Computed values

[r2SCAN+rVV10] amorphous SiO2 with 4.1 OH per nm², reaction O-H* + MgCp2 → O-Mg(C5H5)* + CpH (first ligand exchange), 1.45 nm² cell (remark: not checked against measurements; one patch of a glass that a learned potential made; the reference surface relaxed to a lower form): reaction energy (from the separated reactants to the separated products) = -0.81 eV, reaction energy (from the separated reactants to the separated products, at the best site found) = -0.89 eV, reaction energy (from the separated reactants to the adsorbed products, before desorption) = -1.51 eV, desorption energy of the gaseous product = 0.70 eV